## In4GaAlN6 (R3)
HSE results
computed widest gap near the Fermi level: 1.512 eV
computed gap between filled and empty levels: 1.512 eV

## cubic TaCo4Cu intermetallic (F-43m), Fe substitutional on Cu, on 1 of 4 sublattice sites
SevenNet-0 (machine-learned potential) results
substitution energy: -0.24 eV

## Hf2IrCo2, (100) film, about 10 Å thick (on the ordered crystal's own axes)
HSE results
remark: doubtful
work function: 3.32 eV

## monoclinic CuAgHfP2 (copper silver hafnium phosphide) (Cm)
HSE results
computed band gap: 0.00 eV

## orthorhombic CuBSe2 (Pna21), (010)-oriented surface, 3.7 Å thick layer
HLE16 results
electron affinity: 4.81 eV

## trigonal In3SbTe2 (P-3m1), (10-10)-oriented surface, 3.7 Å thick layer
HSE results
computed band gap: 0.00 eV

## orthorhombic Ru3GaAl2 intermetallic (Cmmm), (010)-oriented surface, 6.3 Å thick layer
r²SCAN+SOC results
work function: 4.81 eV

## orthorhombic CsNa2H2F (Immm), (010)-oriented surface, 4.6 Å thick layer
HISS+SOC results
ionization energy: 5.14 eV

## orthorhombic Mn2ZrWO8 (manganese zirconium tungsten oxide) (Cmmm)
HSE results
remark: not the ground state
volume: 11.6 Å³/atom

## monoclinic Hg2B23P10As10Sb5 (C2), two widely spaced dopants
r²SCAN+D3(BJ) results
remark: doubtful: the reference from which the result counts may be unsound
interaction energy of the pair (negative for attraction): -0.733 eV

## trigonal BaTaRhO6 (barium tantalum rhodium oxide) (P312)
HSE results
largest spin moment on one atom: 1.232 μB

## tetragonal SrZnSbF (P4/nmm), neutral missing F atom, supercell size: 32 atoms
HISS results
remark: doubtful: the moment doesn't fit the electron count, so bands are partly filled on this k-mesh
computed gap between filled and empty levels: 0.000 eV
net spin moment of the cell: 0.750 μB
largest spin moment on one atom: 0.023 μB

## rhombohedral Y8Ge3PS4 (R-3m), neutral S antisite on the Ge site, supercell size: 32 atoms
DFT-LDA results
density of states within about 0.4 eV of the Fermi level: 0.263 states/eV per atom

## orthorhombic Ca5Sn3H (calcium tin hydride) (Fmmm)
GGA-PBEsol results
density of states within about 0.4 eV of the Fermi level: 0.471 states/eV per atom

## NbIr (P4/mmm), (101) surface, 4.6 Å film
MS-B86bl results
remark: doubtful: it includes the strain energy of another functional's geometry
surface energy: 2.30 J/m2

## Ag7In6 (R-3m), (10-11) surface, 14.4 Å film
r²SCAN+D4 results
density of states within about 0.2 eV of the Fermi level: 0.265 states/eV per atom

## Pt3Cu4 (R3)
HSE results
density of states within about 0.4 eV of the Fermi level: 0.423 states/eV per atom

## orthorhombic MgCdS2 (magnesium cadmium sulfide) (Pmc21), (010)-oriented surface, 14.1 Å thick layer
r²SCAN+rVV10 results
computed band gap: 2.73 eV

## Heusler Co2MnGa, neutral missing Mn atom, 32 atoms per supercell, pure elements as reference
r²SCAN results
remark: doubtful: it includes the strain energy of another functional's geometry
defect formation energy: 2.87 eV

## L12 TaRh3
TM results
density of states within about 0.4 eV of the Fermi level: 0.598 states/eV per atom

## monoclinic V2MnPd8 intermetallic (C2/m), (001)-oriented surface, 11.7 Å thick layer
SevenNet-l3i5 (machine-learned potential) results
surface energy: 1.50 J/m2

## monoclinic PtSeTe (P21/m), (010)-oriented surface, 9.8 Å thick layer
GGA-PBEsol results
mean distance to the nearest neighbour: 2.499 Å
distance between the film's outermost nuclei: 7.925 Å
shortest distance between two atoms: 2.412 Å

## rhombohedral Ta3In2Se6 (tantalum indium selenide) (R32), (10-11)-oriented surface, 15.1 Å thick layer
HSE results
work function: 4.06 eV

## delafossite AgAlO2 (R-3m), Hg substitutional on Al, on 1 of 7 sublattice sites
vdW-DF2 results
remark: doubtful: it includes the strain energy of another functional's geometry
substitution energy: 9.95 eV